Calculated properties

[WC] H6NaPbRh [F-43m, cubic] (remark: without LO-TO splitting): highest-frequency Γ mode without LO–TO splitting = 1842 cm^-1
[DFT-HSE06] Ga3Ge2NiSc3 [P-62m, hexagonal]: calculated Eg = 0.00 eV
[DFT-HSE06] KRbS [Pnma, orthorhombic]: calculated lowest direct bandgap = 3.316 eV, harmonic mean of the directional hole effective masses = 1.758 m0
[optB88-vdW] Br5ClRb2Ti [I4mm, tetragonal]: volume per atom = 31.0 A^3/atom
[SevenNet-l3i5 (machine-learned potential)] Cu3O2PbSe2 [Fmm2, orthorhombic] (remark: without LO-TO splitting): highest-frequency Γ mode without LO–TO splitting = 613 cm^-1
[DFT-r2SCAN] Co2HfSi2 [I4/mmm, tetragonal]: unit-cell parameter a = 3.698 Å, lattice parameter c = 9.554 Å, volumetric mass density = 8.960 g/cm³, ⟨dNN⟩ = 2.347 Å, min. Co–1NN distance = 2.218 Å, longest Co–neighbour distance in the first coordination sphere = 2.218 Å
[HSEsol] FeO8Sn2Ta [Immm, orthorhombic] (remark: not the ground state): max. atomic spin moment ms = 4.176 μ_B
[DFT (LDA)] S5SnSr4 [I4/m, tetragonal] (remark: doubtful: it includes the strain energy of another functional's geometry): E_form = -2.08 eV atom⁻¹
[EAM (force field)] Au4Pd5 [C2/m, monoclinic]: volume per atom = 15.7 A^3/atom
[DFT-PBEsol] Li2MgS4Si [I-42m, tetragonal]: bulk modulus K = 46 GPa
[GW (G₀W₀@HSE06)] InO7Ti2Y [Imma, orthorhombic]: calculated Eg = 3.11 eV
[r2SCAN+D4] AgAl4Au3O8 [R-3m, rhombohedral] (remark: without LO-TO splitting): highest-frequency Γ mode without LO–TO splitting = 724 cm^-1